Computed values

Ga1 In1 P3 Sc1 (space group P6_3mc), constrained to the InGaAlP3 lattice by AM05 => calculated band gap 0.90 eV
Cu1 Ga1 Hf1 (space group P-6m2), constrained to the HfAuGa lattice by DFT (LDA) => calculated band gap 0.00 eV
ScPdCoIn (space group F-43m) by DFT-HSE06 => calculated band gap 0.00 eV
As3 Ga4 In1 P2 (space group R3m), biaxial ε∥ = +1.2%, (0001) plane by TASK => calculated band gap 1.45 eV
half-Heusler TiCoSb (space group F-43m), biaxial ε∥ = +2.4%, (001) plane by DFT-r2SCAN => calculated band gap 1.01 eV
Al1 As4 Ga2 In1 (space group Amm2) by mBEEF => calculated band gap 0.76 eV
Br3 Cl1 K1 Na2 Tl1 (space group Pm) by TASK => calculated band gap 5.42 eV
As1 B2 In2 Sb3 (space group Pmm2) by DFT-HSE06 => calculated band gap 0.00 eV
Ag1 Cu1 Sc2 Se4 (space group I-42m), ε_[001] = +1.5%, uniaxial by DFT-HSE06 => calculated band gap 2.33 eV
CuAu-I-type MnPd, ε_[001] = +1%, uniaxial by rSCAN => calculated band gap 0.00 eV
Ge1 Ti1 V1 (space group P-62m) by WC => calculated band gap 0.00 eV
CuF3 (space group R-3c) by DFT-PBEsol => calculated band gap 0.00 eV